DFT results

Formula, Space group, Method, Result
orthorhombic RbLiLa2Se4, Cmcm, HSE06, calculated smallest valence-to-conduction band separation at the same k-point 2.46 eV; calculated E_gap with SO coupling 2.38 eV
Ca2VO3, P-3m1, HSE06, calculated smallest valence-to-conduction band separation at the same k-point 3.16 eV